Computed values

r2SCAN+rVV10 run on OH-terminated Si(111) (one OH per surface Si atom), band of the Si-O stretch of OH bonded to Si (mixed with the bend of OH bonded to Si; motion of the slab's own bonds; 5 modes per cell) at the reacting site after the step O-H* + HfCl4 → O-HfCl3* + HCl, 1.2 nm² cell (remark: an idealized termination; the product may have lower forms) finished: ν̃_harm of the band's lowest-wavenumber component = 799 1/cm, upper end of the band's harmonic frequency range = 839 1/cm, ω_harm for an E-field along the surface normal = 832 1/cm, ω_harm (E ∥ surface) = 805 1/cm
r2SCAN+rVV10 run on α-Al2O3(0001) (hydroxylated, bridging OH: 15.3 nm⁻²), band of the antisymmetric deformation of CH3 bonded to Si (6 modes per cell) at the reacting site before the step O-SiMe3* + AlMe3 → O-AlMe2* + SiMe4 (earlier: SiMe3(NMe2) binds at O-H and loses NMe2 as HNMe2), 1.4 nm² cell (remark: such values missed their lab check in r2SCAN+rVV10) finished: ν̃_harm of the band's lowest-wavenumber component = 1448 1/cm, upper end of the band's harmonic frequency range = 1489 1/cm